Crystal	Symmetry	System	Theory	Result
ordered In0.5Al0.5Bi(110) surface	I-42d	7.0-Å-thick slab	vdW-DF3-opt1	ionization potential (IP) 4.56 eV
NiPdPtMo	P4mm	Pt_Ni^× center, 32 atoms per supercell	HSE03	DOS near E_F (about ±0.4 eV) 0.607 states/eV per atom
MoV(100) surface	P4/nmm	12.2-Å-thick slab	HSE06	calculated band gap 0.00 eV
Nb6FeRh	Pm-3	neutral Nb-on-Rh antisite, 32-atom cell	HSE03	DOS near E_F (about ±0.4 eV) 0.638 states/eV per atom